Calculated properties

## TiLuO₃Cl [C2/m], (100) surface, 14.3 Å thick film
DFT-PBE results
ionization potential: 6.5 eV

## Ga2SeS [P3m1], sheet, 4 layers
hybrid DFT (HSE06) results
ionization potential: 5.8 eV

## PbBrI [P3m1], 2D form, 1L nanosheet
DFT (LDA) results
remark: doubtful
ionization potential: 6.6 eV

## tetragonal hafnium(IV) oxide, (100) surface, 8.9 Å thick film
HSE06@PBE results
ionization potential: 6.2 eV